{"compound": "IrCuAl2", "space_group": "P4/mmm, no. 123", "method": "SCAN", "near-Fermi-level density of states (DOS, window half-width ≈ 0.4 eV) [states/eV per atom]": 0.243}
{"compound": "Ta3CN2", "space_group": "R32, no. 155", "system": "bismuth at the tantalum position (Bi_Ta), 1-in-12 replacement", "method": "GGA-PBEsol", "near-Fermi-level density of states (DOS, window half-width ≈ 0.4 eV) [states/eV per atom]": 0.305}
{"compound": "ThRu2Ge2", "space_group": "I4/mmm, no. 139", "system": "arsenic at the germanium position (As_Ge), 1-in-10 replacement", "method": "GGA-PBEsol", "near-Fermi-level density of states (DOS, window half-width ≈ 0.4 eV) [states/eV per atom]": 0.481}
{"compound": "GaAlNAs", "space_group": "P3m1", "system": "neutral As-on-Ga antisite, 36-atom cell", "method": "LDA", "near-Fermi-level density of states (DOS, window half-width ≈ 0.4 eV) [states/eV per atom]": 0.098}
{"compound": "ordered Hf0.25Ti0.75Si", "space_group": "Pmmm, no. 47", "method": "LDA", "near-Fermi-level density of states (DOS, window half-width ≈ 0.4 eV) [states/eV per atom]": 0.562}
{"compound": "Ti3HfCN3", "space_group": "R3m, no. 160", "system": "zirconium at the hafnium position (Zr_Hf), 1-in-4 replacement", "method": "r2SCAN+SOC", "near-Fermi-level density of states (DOS, window half-width ≈ 0.4 eV) [states/eV per atom]": 0.346}
{"compound": "LiPd2Sb", "space_group": "Fm-3m, no. 225", "system": "neutral lithium antisite on the palladium site (Li_Pd), supercell size: 32 atoms", "method": "LDA", "near-Fermi-level density of states (DOS, window half-width ≈ 0.4 eV) [states/eV per atom]": 0.423}
{"compound": "Fe2Co3PtNi2", "space_group": "Pmmm, no. 47", "method": "GGA-PBEsol", "near-Fermi-level density of states (DOS, window half-width ≈ 0.4 eV) [states/eV per atom]": 0.920, "spin polarisation in the vicinity of the Fermi level [%]": -39.77, "highest spin magnetic moment among all atomic sites [Bohr magnetons]": 2.809}